Computed values

crystal	method	minimum bond length from adsorbed-species carbon to surface silicon [Å]	nearest-neighbour distance from adsorbate Si to surface Si [Å]	minimum bond length from adsorbed-species silicon to surface nickel [Å]	d_max(C-C) within the adsorbate [Å]	intra-adsorbate C–Si bond length [Å]	intra-adsorbate Si–H bond length [Å]
SiHCH2CHCH2 adsorbed on the NiSi (010) facet terminated by nickel and silicon (b axis shortest, c axis longest)	rev-vdW-DF2	1.92	2.35	2.37	1.54	1.95	1.50